CdAgCl$_6$ (space group P$\bar{1}$) / r2SCAN+rVV10 shifted to the HSE06 gap / calculated E$_{onset}$ − E$_g$ 0.03 eV / direct absorption onset at α = 10 μm⁻¹ 1.60 eV / α$_{dir}$(589 nm) 14 per μm / photovoltaic efficiency limit of a 0.5 μm film from direct optical transitions 28.9 %
HfLa$_2$O$_5$ (space group Pnma) / r²SCAN / average Bader volume of La 18.9 Å3 / average Bader volume of Hf 11.8 Å3 / average Bader volume of O 16.3 Å3
CrW$_3$Ta$_4$ (space group P4/mmm) / r²SCAN / closest Ta–Cr contact distance 2.73 Å / closest Ta–W contact distance 2.78 Å
GaAgOS (space group P2$_1$/c) / r2SCAN+SOC / spin splitting of the valence band 0.00 meV / k-linear spin-splitting coefficient of the valence band 0.00 eV Å / magnitude of the conduction-band spin splitting 0.00 meV / spin-splitting parameter α of the conduction band 0.00 eV Å
Ir$_5$CoMg$_2$B$_2$ (space group P4/mbm) / r²SCAN / magnitude of the Co spin magnetic moment with spin-orbit coupling 2.27 Bohr magnetons
Ti3Fe2Ru (space group P4/mmm) / r²SCAN / g(E$_F$) 0.37 per eV per atom
Rh$_2$CrO$_6$ (space group P4$_2$/mnm) / r²SCAN / Drude plasma energy ħΩ_p 2.15 eV / rms Fermi velocity ⟨v_F²⟩^(1/2) 2.69 ×10⁵ m/s / figure of merit ρ$_{0λ}$ 33.7 ×10⁻¹⁶ Ω m² / lowest plasma frequency ω$_p$ 2.07 eV / largest intraband plasma frequency 2.19 eV / ρλ along the most favorable axis 33.4 ×10⁻¹⁶ Ω m²
InPd$_6$Sb (space group P4/mmm) / r²SCAN / 5s orbital population per Sb atom (occupied states) 1.6 / occupied Sb 5s band centre relative to E$_F$ -9.75 eV / 5p orbital population per Sb atom (occupied states) 3.0 / occupied Sb 5p band centre relative to E$_F$ -4.88 eV
V$_2$Nb (space group Fd$\bar{3}$m) / r²SCAN / Drude plasma energy ħΩ_p 3.23 eV / rms Fermi velocity ⟨v_F²⟩^(1/2) 1.70 ×10⁵ m/s / figure of merit ρ$_{0λ}$ 9.53 ×10⁻¹⁶ Ω m²
Y2V4Zn3N3 (space group C2/c) / r²SCAN / closest V–N contact distance 1.99 Å / closest Y–N contact distance 2.35 Å / NN Zn–Zn separation 2.66 Å
Ga$_2$CaS$_4$ (space group P2$_1$/c) / r²SCAN / closest Ga–S contact distance 2.23 Å / closest Ca–S contact distance 2.84 Å
CsAsCl$_4$ (space group P2$_1$) / r2SCAN+rVV10 / m$_e$*[010] 0.23 m0
Mg8IrAg2 (space group C2/m) / r²SCAN / closest Mg–Ir contact distance 2.65 Å / closest Mg–Ag contact distance 2.81 Å
Magnéli phase Ti$_5$O$_9$ / r2SCAN+U / 44 component of the elastic stiffness tensor in Voigt notation 78.2 GPa / 55 component of the elastic stiffness tensor in Voigt notation 99.5 GPa / 66 component of the elastic stiffness tensor in Voigt notation 91.8 GPa / 14 component of the elastic stiffness tensor in Voigt notation 9.4 GPa / 15 component of the elastic stiffness tensor in Voigt notation 11.1 GPa / 16 component of the elastic stiffness tensor in Voigt notation -22.8 GPa
rock-salt VN (space group Fm$\bar{3}$m) / r²SCAN / maximum integrated spin magnetization within an atomic sphere 1.05 Bohr magnetons
AuCa$_3$ (space group P2$_1$/m) / r²SCAN / 400–700 nm absorption cross section per volume of a sphere in water in the small-particle limit 61 μm²/μm³ / 700–1350 nm absorption cross section per volume of a sphere in water in the small-particle limit 6.3 μm²/μm³